At the DFT-PBEsol level, Ca4Co3Ir3Pb2 (R-3m) ((1,1) superlattice) shows an enthalpy of formation of -0.05 eV atom⁻¹.

According to r²SCAN+D3(BJ), an isolated sheet of ordered InSe0.5S0.5 (bilayer, parallel stacking, S over In) (remark: doubtful) has an electron affinity (EA) of 4.34 eV.